Computed values

crystal & space group & case & functional & remark & result & experimental value \\
\hline
Mo3B2 & P4/mbm & - & DFT-LDA & doubtful: it includes the strain energy of another functional's geometry & formation enthalpy -0.41 eV per atom & - \\
Y2Ir6Al3B & P-6m2 & - & optB88-vdW & - & N(E) within ~0.4 eV of EF 0.487 states/eV per atom & - \\
C32H26N2O4 & P-1 & - & DSH & - & theoretical bandgap 1.93 eV & - \\
zinc lanthanum gold telluride Zn2LaAuTe4 & No. 10 & external pressure of 1 GPa & PET-OMat-S (machine-learned potential) & - & mean atomic volume 27.5 Å³/atom & - \\
Ni4PdCoPt2Si4 & No. 38 & - & DFT-LDA & doubtful: it includes the strain energy of another functional's geometry & ΔE vs. I4mm order -6.334 meV atom⁻¹ & - \\
PbCd3S2Te2 & No. 6 & - & rSCAN & - & theoretical bandgap 0.22 eV & - \\
HfS2Br2 & C2/m & +4.5% biaxial strain in the (001) plane & r²SCAN+D3(BJ) & doubtful: two programs disagree under rev-vdW-DF2 & strain energy Es 28.67 meV atom⁻¹ & - \\
bismuth selenide Bi2Se3 & No. 11 & - & PBEsol0 & - & theoretical bandgap 1.99 eV & Bi2Se3 (tetradymite, R-3m): band gap 0.27 eV (298 K) \\